DFT results

| compound | space group | system | functional | remark | ΔE relative to I4/mcm [meV atom⁻¹] |
|---|---|---|---|---|---|
| SnSe2 | P6_3/mmc, hexagonal | - | RPA@r2SCAN | - | 99.54 |
| cubic BaZrO3 | - | initial space group: Pm-3m | WC | doubtful: it includes the strain energy of another functional's geometry | 1.21 |
| CoSi2 | Pnnm, orthorhombic | - | GFN1-xTB (tight binding) | - | -32.39 |
| Ca2Ag | P-62m, hexagonal | - | r2SCAN-L | doubtful: it includes the strain energy of another functional's geometry | 4.59 |